Simulation summary

- Mg2RuSn (P63/mmc): DFT-PBEsol energy of formation -0.2 eV/atom
- Ca<sub>3</sub>Hf<sub>2</sub>SnN<sub>6</sub> (C2/m, monoclinic): SevenNet-0 (machine-learned potential) bulk modulus 136 GPa
- CaPdAs<sub>2</sub> (Cmcm, orthorhombic), (001) surface plane, 4.6 Å thick film: optB88-vdW work function 4.4 eV
- Y<sub>2</sub>PtNi<sub>3</sub>Si<sub>4</sub> (P-4m2, tetragonal), neutral yttrium vacancy defect (VY), 30-site supercell, all Δμ = 0 relative to the elemental phases: DFT-HSE06 (remark: doubtful: it includes the strain energy of another functional's geometry) defect formation energy 5.1 eV
- FeAl (Imma), (001) surface, 12.2 Å film: DFT-r2SCAN surface energy 1.7 J/m2
- ScAu4Zn3 (P4/mmm), neutral Sc-on-Au antisite, 32-atom cell, from the pure elements: PET-OMAD-S (machine-learned potential) defect formation energy -0.2 eV
- Ca<sub>2</sub>AuZn<sub>4</sub>Si<sub>3</sub> (P-4m2, tetragonal): DFT-HSE06 density of states within about 0.4 eV of the Fermi level 0.208 states/eV per atom
- Sr2Ag2ZrSe5 (C2/m): SevenNet-0+D3(BJ) (machine-learned potential) elastic Debye temperature 201.8 K
- FeMoCo<sub>16</sub> (C2/m, monoclinic): DFT-HSE06 theoretical band gap 0.0 eV
- CsRbNiCl<sub>5</sub> (Imm2, orthorhombic): DD-r²SCANH largest spin moment on one atom 1.209 μB
- CuI<sub>2</sub>Cl (P2<sub>1</sub>/m, monoclinic): DFT (LDA) hole mass (harmonic mean over directions) 0.897 m_e, shear modulus (Hill average) 11.62 GPa, Young's modulus (Hill average) 30.98 GPa, highest zone-centre vibration of the computed cell 251.1 cm⁻¹, Poisson's ratio (Hill average) 0.333, longitudinal speed of sound in a polycrystal 2.908 km/s
- Ti<sub>2</sub>VC<sub>3</sub> (I4/mmm, tetragonal), (100) surface plane, 7.5 Å thick film: PBEsol+DMFT largest lasting moment of a d shell in the paramagnet 0.129 μB, largest instantaneous moment of a d shell 1.748 μB, mass enhancement of the quasiparticles 1.113